Q: What does r2SCAN+D3(BJ) give for the hafnium titanium tin selenide Hf2TiSnSe8 (C2/m, monoclinic)?
A: The mean Sn–neighbor distance (6 nearest neighbors) is 2.695 Å and the mean Ti–neighbor distance (6 nearest neighbors) is 2.587 Å.

Task: estimate the r²SCAN result for the tin oxide Sn2O3 (P21/c, monoclinic).
Answer: mean Sn–neighbor distance (6 nearest neighbors) 2.362 Å

Q: What does r²SCAN give for the titanium tin oxide TiSnO4 (Pmma, orthorhombic) (2/2 SL)?
A: The mean Sn–neighbor distance (6 nearest neighbors) is 2.051 Å.

Task: estimate the r²SCAN result for PbSn2HgTe4 (P2/m).
Answer: mean Sn–neighbor distance (6 nearest neighbors) 3.154 Å